First-principles data

- the reaction SiClF3* → SiClF2* + F* on Si-terminated IrSi(011) (axes b < a < c): RPBE//rev-vdW-DF2 (remark: the reactant is unbound in this method, so this means little) activation barrier from the adsorbed reactant 1.01 eV
- the reaction MoHCl4* → MoCl4* + H* on Mo(110): r2SCAN+rVV10//rev-vdW-DF2 (remark: the same calculation in rev-vdW-DF2 missed its lab check; the saddle is mainly another motion than the bond's breaking) activation barrier from the adsorbed reactant 0.50 eV
- reaction Ru(cymene)(chd)* → Ru(cyclo[C(CH(CH3)2)CHCHC(CH2)CHCH])(chd)* + H* on Ru(0001) precovered with 3.8 NH per nm², 1.59 nm² cell, chd: 1,3-cyclohexadiene, cymene: p-cymene: optB88-vdW//rev-vdW-DF2 (remark: the same calculation in rev-vdW-DF2 missed its lab check on clean surfaces' barriers) activation barrier from the adsorbed reactant 0.74 eV
- reaction AlH2(EtCp)* → AlH2* + (EtCp)* on Al/Ni-terminated NiAl(110): RPBE//rev-vdW-DF2 (remark: the saddle has no imaginary mode on a rigid slab; the barrier may be far too high, as the path may not begin at the reactant's lowest pose; DFT didn't follow the whole path; the saddle is mainly another motion than the bond's breaking) activation barrier from the adsorbed reactant 1.30 eV, energy of the transition state relative to the gas-phase reactant 0.06 eV
- bond scission of adsorbed CH3CO that gives CH3C* and O* on cobalt (0001): rev-vdW-DF2 (remark: this method missed its lab check) activation barrier from the adsorbed reactant 0.64 eV
- scission of surface-bound CHNH2 into surface-bound NH2 and CH on the Al/Co termination of CoAl(110): r2SCAN+rVV10//rev-vdW-DF2 (remark: the same calculation in rev-vdW-DF2 missed its lab check; the slab's lower magnetic state isn't used) activation barrier from the adsorbed reactant 0.70 eV
- reaction NiCp(NO)* → Ni(NO)* + (Cp)* on Ni/Si-terminated NiSi(111): r2SCAN+rVV10//rev-vdW-DF2 (remark: the same calculation in rev-vdW-DF2 missed its lab check; DFT didn't follow the whole path) activation barrier from the adsorbed reactant 1.25 eV, energy of the transition state relative to the gas-phase reactant -2.02 eV
- conversion of the SiI2OC(CH3)(CHC(CH3)(O)) adsorbate to acetylacetonate and SiI2 adspecies at the Si-terminated (111) face of CoSi2, acac: acetylacetonate: rev-vdW-DF2 (remark: this method missed its lab check) activation barrier from the adsorbed reactant 0.70 eV